Task: estimate the GGA-PBEsol result for the band of the rock of SiH2 bonded to two O (mixed with the bend of OH bonded to Si; one mode per cell) at the reacting site after the step O-SiH3* + H2O → O-SiH2(OH)* + H2 (earlier: SiH3(NiPr2) binds at O-H and loses NiPr2 as HNiPr2) on hydroxylated α-cristobalite SiO2(101) (single silanols, 4.9 OH/nm²) (1.6 nm² surface cell) (remark: such values missed their lab check in r2SCAN+rVV10; the product may have lower forms).
Answer: harmonic wavenumber 634 cm-1

Q: What does r2SCAN+rVV10 give for the band of the antisymmetric Si-H stretch of SiH2 bonded to Cl and Sn (one mode per cell) at the reacting site after the step SiH2Cl2(g) → SiH2Cl* + Cl* (at the two atoms of one dimer (bare Si and bare Sn)) on (2×1) Si(001) with H termination everywhere else (2.4 nm² surface cell) (remark: the product may have lower forms)?
A: The harmonic wavenumber is 2224 cm-1, the anharmonic wavenumber (Morse estimate) is 2146 cm-1 and the harmonic wavenumber with D in place of H is 1608 cm-1.

Q: What does RPBE at r2SCAN's lattice give for a hydrogen–tin defect pair (H_i–Sn_Hf) in monoclinic HfO2 (charge -1, C1 symmetry, local vibrational mode: the 3rd highest of 3)?
A: The harmonic wavenumber is 944 cm-1.

Task: estimate the RPBE at r2SCAN's lattice result for a hydrogen–vacancy defect pair (H_i–V_C) in 4H-SiC in #186 (4H polytype, charge -1, C1 symmetry, local vibrational mode: the highest of 2, an asymmetric Si-H-Si stretch) (remark: rough, as the stretch pulls hard on its neighbours).
Answer: harmonic wavenumber (96-site cell) 1608 cm-1